Computed values

NaLaO<sub>2</sub> (I4<sub>1</sub>/amd, No. 141) by r2SCAN+rVV10 -> theoretical E<sub>g</sub>^dir 3.662 eV